Calculated properties

Compound & Space group & Case & Method & Remark & Result & measured \\
\hline
In$_{2}$B$_{2}$P$_{3}$As & Pmm2 & - & SCAN & - & density of states within about 0.2 eV of the Fermi energy 0.040 states/eV per atom & - \\
alpha-quartz SiO2 & P3221 & - & GW (G0W0 from PBE) & - & computed E$_{g}$ 8.83 eV & band gap 8.9 eV (α-quartz) \\
BaSnO2 & P4/nmm & - & vdW-DF-C09 & - & CBM effective mass 1.03 m_0 & - \\
KScZr$_{2}$O$_{6}$ & Amm2 & - & DFT (PBEsol) & doubtful: it includes the strain energy of another functional's geometry & E$_{form}$ -3.27 eV per atom & - \\
CdZrO$_{2}$Br$_{2}$ & P4mm & - & PBE+rVV10L & - & computed E$_{g}$ 1.37 eV & - \\
Ba$_{2}$Pt$_{5}$Pd$_{5}$ & Cmmm & -2.25% equibiaxial strain in (001), other strain components zero & DFT (PBEsol) & - & density of states within about 0.4 eV of the Fermi energy 0.696 states/eV per atom; E$_{strained}$ − E$_{unstrained}$ 22.99 meV per atom; ⟨σ$_{∥}$⟩ (tension positive) -8.716 GPa & - \\
InGaAsSb & Cm & - & DFT-LDA & doubtful: it includes the strain energy of another functional's geometry & E$_{form}$ -0.12 eV per atom & - \\
Co$_{3}$Pd & C2/m & (001) plane strained biaxially by +1.5% & optB88-vdW & - & density of states within about 0.2 eV of the Fermi energy 1.003 states/eV per atom; spin polarisation in the vicinity of the Fermi level -73.40 %; largest on-site spin moment 1.714 μ_B & - \\
MoSeTe & - & 2D form, biaxially strained in plane by +1.5% & DFT (PBEsol) & - & E$_{strained}$ − E$_{unstrained}$ 5.428 meV per atom; mean in-plane stress (σ$_{xx}$ + σ$_{yy}$)/2 (negative in compression) 1.835 N/m & - \\
Ta6MnCoC8 & C2/m & -1% biaxial strain in the (100) plane & MACE-MPA-0 (machine-learned potential) & - & atomic volume 10.2 Å³ per atom & - \\
Hf$_{3}$MoN$_{4}$ & Pmn2$_{1}$ & +1.6% uniaxial strain parallel to [001] & PET-MAD-S 1.6 (machine-learned potential) & - & atomic volume 11.5 Å³ per atom & - \\
CrTiCN & R3m & (0001) plane strained biaxially by -1% & DFT (PBEsol) & doubtful & total magnetic moment per atom 0.29 Bohr magnetons per atom & - \\
ordered ScAl$_{0.5}$Ga$_{0.5}$O$_{3}$ & R3 & - & BLYP & doubtful: it includes the strain energy of another functional's geometry & E$_{form}$ -3.16 eV per atom & - \\
Al$_{3}$B$_{3}$N$_{4}$As$_{2}$ & P3m1 & - & optB88-vdW & - & density of states within about 0.4 eV of the Fermi energy 0.128 states/eV per atom & - \\
Hf$_{2}$NbGeO$_{8}$ & C2/m & - & DFT (PBEsol) & - & E$_{form}$ -2.75 eV per atom & - \\
LiYAgP$_{2}$ & Pmmm & +2% [010] uniaxial strain, lateral dimensions fixed & vdW-DF-cx & - & density of states within about 0.2 eV of the Fermi energy 0.440 states/eV per atom; E$_{strained}$ − E$_{unstrained}$ 3.267 meV per atom; uniaxial tensile stress (negative in compression) 3.034 GPa & - \\